First-principles data

Q: What does TM give for triclinic MgSb4O8 [P-1]?
A: The onset of strong absorption (10 per μm) is 2.352 eV, the reflectance at 589 nm is 25.18 %, the refractive index at 589 nm is 3.010, the extinction coefficient at 589 nm is 0.098, the refractive index at 193 nm is 1.659 and the extinction coefficient at 193 nm is 1.363.

Task: estimate the DFT-PBEsol result for monoclinic RuTeSe [P2/m].
Answer: formation energy -0.35 eV/atom